Crystal & Symmetry & Functional & Remark & Result \\
\hline
La$_{2}$Au$_{4}$InGe$_{3}$ & P-4m2, #115 & r²SCAN & metallic, and in good metals electrons carry most of the heat & B/G ratio 2.87; longitudinal sound velocity 3.61 km s⁻¹; shear sound velocity 1.76 km s⁻¹; mean acoustic wave velocity 1.98 km s⁻¹; T$_{Debye}$ 211 K; minimum phonon thermal conductivity 0.51 W/mK \\
MgIr$_{3}$(SO$_{4}$)$_{6}$ & R3, #146 & r²SCAN & - & heat of formation -1.30 eV/atom \\